{"compound": "ZnPb₅Se₆", "space_group": "C2/m, No. 12", "method": "DFT-PBEsol", "mean atomic volume [Å3/atom]": 26.7}
{"compound": "AgPdHf₂", "space_group": "P4/mmm, No. 123", "method": "OFR2", "mean atomic volume [Å3/atom]": 18.3}
{"compound": "Sn₇Ge₄Si", "space_group": "P3m1, No. 156", "method": "HSEsol+SOC", "mean atomic volume [Å3/atom]": 28.7}
{"compound": "Co₃Ru₃WTa", "space_group": "P4mm, No. 99", "method": "DFT-PBEsol", "mean atomic volume [Å3/atom]": 12.8}
{"compound": "Si₄GeC₃", "space_group": "P-43m, No. 215", "method": "DFT-HSE06", "mean atomic volume [Å3/atom]": 12.6}
{"compound": "In4PAs2Sb", "space_group": "I-42m", "method": "r2SCAN+SOC", "mean atomic volume [Å3/atom]": 29.3}
{"compound": "In₃AlSr₂", "space_group": "Cm, No. 8", "method": "MACE-MPA-0 (machine-learned potential)", "mean atomic volume [Å3/atom]": 28.8}
{"compound": "Ca2BiSb2", "space_group": "Immm", "system": "-1.2% biaxial strain in the (100) plane", "method": "DFT-r2SCAN", "mean atomic volume [Å3/atom]": 30.1}
{"compound": "W₃Ta₂CN₄", "space_group": "P3m1, No. 156", "method": "AM05", "mean atomic volume [Å3/atom]": 10.3}
{"compound": "TiZrGe₂O₈", "space_group": "Immm, No. 71", "method": "MACE-MPA-0 (machine-learned potential)", "mean atomic volume [Å3/atom]": 10.9}
{"compound": "AlZnLa", "space_group": "Imm2, No. 44", "system": "(001) plane strained biaxially by +2%", "method": "DFT-r2SCAN", "mean atomic volume [Å3/atom]": 23.5}
{"compound": "GaInSb", "space_group": "P6₃/mmc, No. 194", "method": "DFT-PBEsol", "mean atomic volume [Å3/atom]": 23.6}
{"compound": "Ba3Ca", "space_group": "Fm-3m", "method": "DFT (LDA)", "mean atomic volume [Å3/atom]": 49.2}
{"compound": "Au₃Sr₂Ge", "space_group": "R-3m, No. 166", "system": "(0001) plane strained biaxially by +1.5%", "method": "MACE-MPA-0 (machine-learned potential)", "mean atomic volume [Å3/atom]": 23.7}
{"compound": "Ag₂IrMg₆", "space_group": "P-3m1, No. 164", "method": "AM05", "mean atomic volume [Å3/atom]": 18.1}
{"compound": "HfVTa4Nb4", "space_group": "P-1", "method": "DFT-r2SCAN", "mean atomic volume [Å3/atom]": 18.0}
{"compound": "AlZnY₂", "space_group": "Fm-3m, No. 225", "method": "DFT-PBEsol", "mean atomic volume [Å3/atom]": 22.4}
{"compound": "CSi₃", "space_group": "Pmn2₁, No. 31", "method": "DFT (LDA)", "mean atomic volume [Å3/atom]": 14.0}
{"compound": "In2Ga3P2As3", "space_group": "Imm2", "system": "+1% biaxial strain in the (001) plane", "method": "DFT-HSE06", "mean atomic volume [Å3/atom]": 24.2}
{"compound": "PdAl", "space_group": "P213", "system": "-1% biaxial strain in the (001) plane", "method": "DFT-PBEsol", "mean atomic volume [Å3/atom]": 14.1}
{"compound": "InYTe2", "space_group": "R3m", "method": "DFT-PBEsol", "mean atomic volume [Å3/atom]": 32.4}
{"compound": "Cd₄SSe₂Te", "space_group": "P-4m2, No. 115", "system": "at 4 GPa", "method": "DFT-r2SCAN", "mean atomic volume [Å3/atom]": 27.5}
{"compound": "ZnHgMgSe₃", "space_group": "P3m1, No. 156", "system": "(11-20) plane strained biaxially by -3%", "method": "AM05", "mean atomic volume [Å3/atom]": 25.2}
{"compound": "B₄PAsSb₂", "space_group": "Pmm2, No. 25", "method": "DFT-r2SCAN", "mean atomic volume [Å3/atom]": 15.3}